compound & symmetry & system & theory & remark & smallest-magnitude principal value of the ¹¹⁵In hyperfine tensor [MHz] & intermediate-magnitude principal value of the ¹¹⁵In hyperfine tensor [MHz] & ¹¹⁵In HFC tensor principal value of greatest magnitude [MHz] \\
\hline
monoclinic hafnium(IV) oxide & P2_1/c & defect pair of La incorporated on the Hf sublattice and In incorporated on the Hf sublattice, charge -1, spin 1/2, about C1 symmetry, nucleus: In with 6 O at 2.08 to 2.26 Å, part of the defect, 2.69 Å from the atom with the most spin & HSE06 & this charge is never the stable one; the isotropic part lacks core polarization & -73.4 & -73.7 & -80.3 \\